Relaxed structures from a DFT study of the reaction SiH3Cl* → SiH3* + Cl* on Si-terminated tetragonal MoSi2(112) precovered with 6.5 Br per nm²

They can include metastable forms and reference structures, such as a clean host or a free molecule. Learned potentials proposed many of the starting structures, and made any amorphous part.

A slab (Br8Mo24Si60), relaxed in rev-vdW-DF2 with the first 48 atoms held:
92
Lattice="12.8556 0 0 -3.222 9.6417 0 0 0 27.5" pbc="T T F"
Si 3.178 3.18 6
Si 9.606 3.18 6
Si -0.039 6.394 6
Si 6.389 6.394 6
Si 3.172 9.608 6
Si 9.6 9.608 6
Si 5.609 2.397 6.673
Si 12.036 2.397 6.673
Si 2.392 5.611 6.673
Si 8.82 5.611 6.673
Si -0.825 8.825 6.673
Si 5.603 8.825 6.673
Mo 1.581 1.583 7.321
Mo 8.009 1.583 7.321
Mo 4.793 4.797 7.321
Mo 11.22 4.797 7.321
Mo 1.576 8.011 7.321
Mo 8.004 8.011 7.321
Si 3.982 0.769 7.968
Si 10.41 0.769 7.968
Si 0.765 3.983 7.968
Si 7.193 3.983 7.968
Si 3.977 7.197 7.968
Si 10.404 7.197 7.968
Si 3.196 3.199 8.641
Si 9.624 3.199 8.641
Si -0.02 6.413 8.641
Si 6.407 6.413 8.641
Si 3.191 9.627 8.641
Si 9.619 9.627 8.641
Mo 5.597 2.385 9.289
Mo 12.024 2.385 9.289
Mo 2.38 5.599 9.289
Mo 8.808 5.599 9.289
Mo -0.836 8.813 9.289
Mo 5.591 8.813 9.289
Si 1.57 1.571 9.937
Si 7.997 1.571 9.937
Si 4.781 4.785 9.937
Si 11.209 4.785 9.937
Si 1.564 7.999 9.937
Si 7.992 7.999 9.937
Si 4 0.787 10.609
Si 10.428 0.787 10.609
Si 0.784 4.001 10.609
Si 7.212 4.001 10.609
Si 3.995 7.215 10.609
Si 10.423 7.215 10.609
Mo 9.613 3.201 11.248
Mo 3.194 3.199 11.27
Mo -0.034 6.391 11.267
Mo 6.396 6.385 11.263
Mo 3.205 9.628 11.261
Mo 9.62 9.609 11.263
Si 5.612 2.388 11.873
Si 12.005 2.399 11.882
Si 2.374 5.639 11.879
Si 8.758 5.653 11.868
Si -0.812 8.808 11.854
Si 5.632 8.83 11.865
Si 8.055 1.611 12.6
Si -1.475 4.725 12.6
Si 4.879 4.743 12.588
Si 1.576 1.577 12.659
Si 1.61 8.023 12.784
Si 7.998 8.007 12.767
Mo 4.001 0.791 13.102
Mo 4.03 7.246 13.128
Mo 10.445 0.799 13.168
Mo 0.85 3.967 13.213
Mo -2.411 7.253 13.213
Mo 7.223 3.934 13.273
Si 6.342 6.549 13.843
Si -0.064 6.625 13.813
Si 3.241 9.561 13.838
Si 9.633 9.563 13.812
Si 3.185 3.002 13.899
Si 9.518 4.866 13.994
Si 3.054 5.304 14.247
Si 5.772 2.124 14.487
Si -0.503 2.162 14.469
Si 9.31 2.599 14.545
Si 5.737 8.846 14.519
Si -0.756 9.009 14.48
Br 6.561 5.092 15.668
Br 0.533 5.25 15.669
Br 9.756 6.49 15.736
Br -0.277 2.036 16.728
Br 5.381 2.042 16.731
Br -0.701 8.898 16.742
Br 8.995 2.604 16.789
Br 5.708 8.565 16.772
